r²SCAN+rVV10 gives NiSnBi in R-3m, No. 166 a Re ε_r at 633 nm wavelength of -0.80 and an ε″(633 nm) of 20.

r2SCAN predicts that La2RuAu3Al4 in P-4m2, No. 115 has a Re ε_r at 633 nm wavelength of -0.29 and an ε″(633 nm) of 19.

r2SCAN predicts that BaPd2Si in Cmcm, No. 63 has a Re ε_r at 633 nm wavelength of 0.30 and an ε″(633 nm) of 11.

r2SCAN predicts that ScZnGa2 in Cmcm, No. 63 has a Re ε_r at 633 nm wavelength of 3.6 and an ε″(633 nm) of 25.